Within hybrid DFT (HSE06), interstitial C in monoclinic HfO2 [P21/c] (net spin 0 μB at charge +4 and 1 μB at charge +3, in a metastable form at charge +4) (remark: one charge is never the lowest (negative U)) is found to have a (+4/+3) thermodynamic transition level above the valence band edge of 2.53 eV and a (+4/+3) thermodynamic transition level below the conduction band edge of 3.19 eV.